Calculated properties

r2SCAN meta-GGA gives tetragonal cobalt rhodium silicide Co2RhSi2 (P4/mbm, tetragonal) a largest spin moment within a sphere of 0.57 μB, a mean spin splitting in the top 1 eV of filled states of 0.067 eV, a mean spin splitting in the bottom 1 eV of empty states of 0.094 eV and a best other order less best altermagnet of 1.0 meV per magnetic atom.

r2SCAN meta-GGA gives monoclinic hafnium iron phosphide HfFe2P2 (P21/m, monoclinic) a largest spin moment within a sphere of 0.79 μB.

r2SCAN meta-GGA predicts that cubic ScCoNiGa intermetallic (F-43m, cubic) has a largest spin moment within a sphere of 1.42 μB.

r2SCAN+U predicts that Cr8O21 (P-1) has a largest spin moment within a sphere of 2.27 μB.

r2SCAN meta-GGA predicts that tetragonal Fe3Rh12Pt intermetallic (P4/mmm, tetragonal) has a largest spin moment within a sphere of 3.37 μB.

r2SCAN meta-GGA gives tetragonal iridium iron silicide Ir2FeSi (P4/mmm, tetragonal) a largest spin moment within a sphere of 3.33 μB.

r2SCAN+U gives tetragonal bismuth iron oxide BiFeO4 (I41md, tetragonal) a largest spin moment within a sphere of 3.99 μB, a mean spin splitting in the top 1 eV of filled states of 0.090 eV, a mean spin splitting in the bottom 1 eV of empty states of 0.016 eV and a best other order less best altermagnet of 15 meV per magnetic atom.

r2SCAN meta-GGA gives GdTaO4 (I41/a) a largest spin moment within a sphere of 6.89 μB.

r2SCAN meta-GGA predicts that hexagonal barium manganese nitride Ba3MnN3 (P63/m, hexagonal) has a largest spin moment within a sphere of 0.96 μB.

r2SCAN+U+rVV10 predicts that monoclinic strontium manganese tin chloride Sr2MnSnCl8 (P2/m, monoclinic) has a largest spin moment within a sphere of 4.52 μB.

r2SCAN+rVV10 gives monoclinic CsRuH2Cl8 (C2/m, monoclinic) a largest spin moment within a sphere of 1.75 μB.

r2SCAN meta-GGA gives triclinic calcium palladium vanadium oxide CaPdVO5 (P-1, triclinic) a largest spin moment within a sphere of 0.64 μB.

r2SCAN+U predicts that orthorhombic cesium strontium plutonium oxide CsSr2PuO5 (Immm, orthorhombic) has a largest spin moment within a sphere of 2.78 μB.

r2SCAN+rVV10 predicts that orthorhombic cesium platinum uranium selenide CsPtUSe3 (Cmcm, orthorhombic) has a largest spin moment within a sphere of 1.82 μB and a best other order less best altermagnet of -74 meV per magnetic atom.

r2SCAN meta-GGA predicts that tetragonal yttrium cobalt rhodium boride YCo2Rh2B4 (P42mc, tetragonal) has a largest spin moment within a sphere of 0.96 μB and a best other order less best altermagnet of -25 meV per magnetic atom.

r2SCAN meta-GGA gives tetragonal strontium iron gold phosphide SrFeAuP (P4/nmm, tetragonal) a largest spin moment within a sphere of 2.51 μB.